Calculated properties

SiSeS in Pm
functional: DSH
calculated band gap: 4.27 eV

IrZrTe4 in P2/m
functional: OFR2
near-Fermi-level density of states (DOS, window half-width ≈ 0.2 eV): 0.445 states/eV per atom